First-principles data

Formula, System, Theory, Remark, Hf-177 isotropic HFCC [MHz], ¹⁷⁷Hf dipolar HFC A_dip (A∥ = A_iso + 2A_dip) [MHz]
baddeleyite-type hafnium oxide, "pair made of a native O interstitial and a native O interstitial, charge -1, spin 1/2, about C1 symmetry, nucleus: Hf with 7 O at 2.05 to 2.25 Å, 3.02 Å from the atom with the most spin", PBEsol on HSE06 geometries, this charge is never the stable one; the isotropic part lacks core polarization, -9.26, -0.29